Calculations on the gas-phase dissociative ionization e⁻ + RhCp(C2Me2)(CO) → Rh(C2Me2)(CO)⁺ + Cp + 2 e⁻ (C2Me2: 2-butyne) with PBE0-D3(BJ)//ωB97X-D3(BJ) (remark: not checked against measurements) yield a thermochemical onset at 0 K of 10.11 eV.
Calculations on an O atom (bonded to 3 Ga; 2.95 Å from the defect) at interstitial H (charge -1; as H on metal; nearest metals Ga at 1.7 Å, In at 2.0 Å, Ga at 3.1 Å, Ga at 3.2 Å and Ga at 3.2 Å) in amorphous In-Ga mixed oxide with a molar In-to-Ga ratio of 1:5 with DFT-r2SCAN (remark: such values missed their lab check; a learned potential made the glass; usually not the lowest form at this charge; includes a lasting rearrangement of the glass) yield a ¹⁷O QCC (C_Q) of 4.86 MHz and an EFG asymmetry parameter η of 0.16.
With r²SCAN+rVV10, we obtain for one HF molecule in sp²-bonded a-BN (single-cell bottleneck, center-to-nearest-atom distance 1.84 Å in the pristine glass, closest approach 1.88 Å between H and N, evaluated at the transition state) (remark: the glass is a bond-switching model; for the intact gas, which may also react with the glass; the gas reacts beyond the saddle) a guest harm. vib. freq. (highest, glass fixed) of 3260 cm^-1, a 2nd highest harmonic frequency of the guest (host atoms fixed) of 910 cm^-1, an ω_harm of the guest (3rd highest mode, fixed host) of 490 cm^-1, a 4th highest harmonic normal-mode frequency of the gas species with the glass network fixed of 310 cm^-1 and a 5th highest harmonic normal-mode frequency of the gas species with the glass network fixed of 140 cm^-1.
Calculations on a Cl atom (bonded to 3 Co of the surface; one of 2 alike) of reacted SiCl4 (split into Cl2Si (on Co) and 2 × Cl (on Co)) on bare Co(0001) (coverage 1.19 per nm²) with r²SCAN on r²SCAN+rVV10 geometries (remark: other products may be lower) yield a net Bader charge of the chlorine atom in the ground state of -0.53 e, a Bader charge on Cl in the core-hole state, including the charge of the hole of -0.04 e, a Bader electrons gained by the adsorbate upon core-hole creation (overestimates the charge transfer) of 0.60 and a max–min spread in initial-state Cl 2p3/2 chemical shifts among like atoms of 0.10 eV.